DFT results

We ran r2SCAN+rVV10 on AlTa$_{2}$Te$_{4}$ (P2$_{1}$/c, no. 14) and found that its atomic volume is 26 A^3/atom.
When EuCd$_{2}$ (Imma, no. 74) is calculated with DFT (r2SCAN), the formation enthalpy is -0.4 eV per atom.
When C$_{14}$H$_{22}$Cu$_{3}$O$_{16}$S$_{2}$ (P-1, no. 2) is calculated with r2SCAN+rVV10 shifted to the HSE06 gap, the refractive index at 589 nm in a direction 42° from the b axis is 1.55, the n(589 nm) at 36° from c is 1.72 and the real part of the refractive index at 589 nm with the electric field 36° off the a axis is 1.74.
When C$_{12}$H$_{14}$N$_{4}$O$_{5}$ (P-1, no. 2) is calculated with hybrid DFT (HSE06), the calculated E$_{g}$ (direct) is 2.83 eV and the calculated fundamental gap including spin–orbit effects is 2.82 eV.